Simulation summary

a-Ta₂O₅ with a surface OH coverage of 4.7 per nm², pyridine adsorbed, 1.27 nm² cell
functional: r2SCAN+rVV10
remark: one patch of a glass that a learned potential made; the slab has a lower form
minimum N(molecule)–Ta(surface) distance: 2.38 Å
net Bader charge of the adsorbed molecule: 0.11 e